Computed values

## VAl(110) (P4/mmm, tetragonal), film 11.3 angstroms in thickness
PET-MAD-S 1.6 (machine-learned potential) results
surface energy per unit area: 1.92 J/m^2